First-principles data

## BrN3O3Os (space group No. 186)
r2SCAN+rVV10 results
remark: doubtful: it includes the strain energy of another functional's geometry
ΔHf: -0.1 eV/atom

## Mg2HfZrIr2Ga2 (space group P-4m2)
DFT (r2SCAN) results
ΔHf: -0.6 eV/atom

## K2Pb2Rb2SiSn (space group No. 38)
DFT (PBEsol) results
ΔHf: 0.0 eV/atom

## Nb7Ru (space group No. 139)
hybrid DFT (HSE06) results
ΔHf: -0.2 eV/atom

## Ta3PdAu2 (space group P4/mmm)
MACE-MPA-0 (machine-learned potential) results
ΔHf: -0.1 eV/atom

## Be2P4SiSn (space group No. 82)
MS0 results
remark: doubtful: it includes the strain energy of another functional's geometry
ΔHf: -0.4 eV/atom

## W4Te3Se5 (space group Cm)
DFT (LDA) results
remark: doubtful: it includes the strain energy of another functional's geometry
ΔHf: -0.4 eV/atom

## CFe3N5Ti3 (space group No. 156)
PET-OMat-S (machine-learned potential) results
ΔHf: -0.7 eV/atom

## Pt5Zn3 (space group No. 55)
DFT (PBEsol) results
ΔHf: -0.4 eV/atom

## Ge2H8NO2P (space group No. 14)
r2SCAN+D3(BJ)-ATM results
ΔHf: -0.4 eV/atom

## MgPbSe2 (space group No. 12)
DFT (PBEsol) results
ΔHf: -0.8 eV/atom

## In3IrNb3Pd (space group No. 174)
DFT (PBEsol) results
ΔHf: -0.2 eV/atom

## HfNi7 (space group No. 187)
DFT (r2SCAN) results
ΔHf: -0.1 eV/atom

## C2SiTi (space group No. 160)
DFT (r2SCAN) results
ΔHf: -0.2 eV/atom

## Al4GaInP2Sb4 (space group No. 8)
MACE-MPA-0+D3(BJ) (machine-learned potential) results
ΔHf: -0.2 eV/atom

## BFe6P2 (space group No. 189), spins ferromagnetic
DFT (PBEsol) results
ΔHf: -0.4 eV/atom

## Al4Se5Te (space group No. 5)
DFT (r2SCAN) results
ΔHf: -0.8 eV/atom

## Cu4Zn2SiGeS4Te4 (space group Amm2)
MACE-MPA-0 (machine-learned potential) results
ΔHf: -0.3 eV/atom

## Nb2MoIrO8 (space group Imm2)
MS1 results
ΔHf: -2.0 eV/atom

## Mn2ZnGa (space group P4/mmm)
MS-B86bl results
remark: doubtful: it includes the strain energy of another functional's geometry
ΔHf: -0.1 eV/atom

## SSe3Zr2 (space group No. 2)
vdW-DF2 results
remark: doubtful: it includes the strain energy of another functional's geometry
ΔHf: -1.5 eV/atom

## HfZr3P4 (space group P3m1)
DFT (PBEsol) results
ΔHf: -1.5 eV/atom

## Co5NiSn6 (space group No. 65)
DFT (r2SCAN) results
ΔHf: 0.3 eV/atom

## Mn2Zr2CSi2 (space group I4/mmm)
RPA@PBEsol results
remark: doubtful: it includes the strain energy of another functional's geometry
ΔHf: -0.6 eV/atom